Simulation summary

compound; symmetry; theory; remark; formation energy referenced to the Pm-3m phases of BaZrO3 and BaPbO3 [meV per atom]
PbZrBa2O6; Fm-3m; LDA (VWN); doubtful: it includes the strain energy of another functional's geometry; -21.69